Calculated properties

At the r2SCAN+rVV10 level, C17H12Cl2N2O2Pb (P-1, #2) shows a rigidity modulus of 4.1 GPa, a modulus of elasticity in tension of 11.3 GPa, a Poisson ratio of 0.36, a mass per unit volume of 2.23 g/cc, an inverse volume compressibility of 13.3 GPa and a universal anisotropy of 7.1.

According to r2SCAN+U, RbVBP2O8(OH) (P21/c, #14) has a rigidity modulus of 30.5 GPa, a modulus of elasticity in tension of 74.8 GPa, a Poisson ratio of 0.23, a mass per unit volume of 3.15 g/cc, an inverse volume compressibility of 37.8 GPa and a universal anisotropy of 2.4.